DFT results

formula; space group; case; functional; remark; vacuum work function [eV]
L11 CuNi; R-3m; (11-20)-oriented surface, 6.2 Å film; DFT-PBE; -; 4.5
Nb4SeSTe6; -; sheet; DFT (r2SCAN); doubtful; 5.2